r2SCAN meta-GGA run on ZrO2 [No. 14], baddeleyite structure, axes a < b < c, β = 99°, in shear on (110) along [00-1], other stresses relaxed finished: relative change in shear-plane spacing at 11.4% shear strain = -0.1 %, relative change in shear-plane spacing at 11.8% shear strain = 0.0 %, relative change in shear-plane spacing at 12.2% shear strain = 0.1 %